| Crystal | Symmetry | Method | Bulk modulus B [GPa] |
|---|---|---|---|
| calcium selenite | P2$_1$/c | r2SCAN | 62 |
| LaCo$_3$CuC | P6/mmm | r2SCAN | 153 |
| Mg2ZnSe2S | Cmc21 | r2SCAN | 58 |
| Sc$_6$SbSe$_5$ | C2/m | r²SCAN+rVV10 | 86 |
| Al$_8$SiO$_{14}$ | Pmc2$_1$ | r2SCAN | 124 |
| Ba$_4$Mg(CN$_2$)$_4$F$_2$ | I$\bar{4}$ | r2SCAN | 54 |
| MgGeAsP | I212121 | r²SCAN+rVV10 | 67 |
| Ca$_5$Co$_3$Si$_4$O$_{16}$ | P$\bar{1}$ | r²SCAN+U | 112 |